Calculated properties

When monoclinic InHgBi2P2 (space group Pm) is calculated with HSE12, the mean atomic volume is 26 Å^3/atom.
We ran DFT (LDA) on tetragonal CdAs2 (space group I4122) ([110] axis strained uniaxially by -1.5%) (remark: without LO-TO splitting) and found that its highest Γ-point phonon frequency is 258 1/cm.
When rhombohedral LaPd2Al (space group R-3m) is calculated with HSE12s, the density of states within about 0.2 eV of the Fermi energy is 0.459 states/eV per atom and the mean carrier speed at the Fermi energy is 6.238 10⁵ m/s.
We ran TASK on trigonal MgCdSSe (space group P3m1) and found that its effective mass of electrons is 0.25 mₑ.
When tetragonal V2Pt3 (space group I4/mmm) is calculated with PBEsol+DMFT, the largest screened d-shell local moment in the paramagnetic phase is 0.330 μ_B, the maximum instantaneous local moment of a d shell is 1.921 μ_B and the QP mass enhancement is 1.306.
When hexagonal KAgF2 (space group P63/mmc) is calculated with optB88-vdW, the hole effective mass mh* harmonically averaged over directions is 5.759 mₑ.
We ran HISS+SOC on orthorhombic Ca2GaSi3 (space group Pmm2) and found that its mean atomic volume is 21 Å^3/atom.
We ran PBEsol+D3(BJ) on cubic BeZn3Te4 (space group P-43m) ((111) in-plane biaxial strain of -0.75%) and found that its theoretical band gap is 1.8 eV.
When triclinic CdAlGaSe3Te (space group P1) ((100) in-plane biaxial strain of -1.5%) is calculated with PET-MAD-S 1.6+D3(BJ) (machine-learned potential), the mean atomic volume is 27 Å^3/atom.
We ran PBEsol+DMFT on RhNiP (space group F-43m) and found that its largest screened d-shell local moment in the paramagnetic phase is 0.065 μ_B, its maximum instantaneous local moment of a d shell is 1.201 μ_B and its QP mass enhancement is 1.187.
When monoclinic RbSbO2 (space group C2/c) is calculated with r2SCAN+D3(BJ), the formation energy is -1.7 eV atom⁻¹.
When GeSiO4 (space group C2221) is calculated with HSE06+BSE, the Eb^exc of the direct-exciton ground state is 1.354 eV and the refractive index n at 589 nm with electron-hole interaction is 1.661.